With HSE12, we obtain for the (010) face of CaAgSb [Pnma, no. 62] (4.6 Å slab) an EA of 3.0 eV.

With PBEsol+SOC, we obtain for the (010) face of Fe$_{2}$P$_{2}$O$_{7}$ [C2/m, no. 12] (4.0 Å slab) an EA of 4.4 eV.

Calculations on the (11-20) face of KScSeTe [R3m, no. 160] (4.1 Å slab) with HLE17 yield an EA of 3.8 eV.

With r²SCAN, we obtain for the (100) face of HfZrN$_{2}$O [I4mm, no. 107] (4.0 Å slab) an EA of 1.7 eV.

Calculations on the (010) surface of InGa3N2As2 [Cm] (3.6 Å film) with LDA yield an EA of 3.6 eV.

Calculations on the (11-20) face of Mg$_{2}$CdHgTe$_{4}$ [P3m1, no. 156] (6.9 Å slab) with HSE06 yield an EA of 3.4 eV.

With PBEsol, we obtain for the (11-20) surface of ScAlN2 [P3m1] (8.3 Å film) an EA of 2.2 eV.

With r²SCAN, we obtain for the (001) face of SrAg$_{2}$GeS$_{4}$ [I222, no. 23] (11.4 Å slab) an EA of 3.7 eV.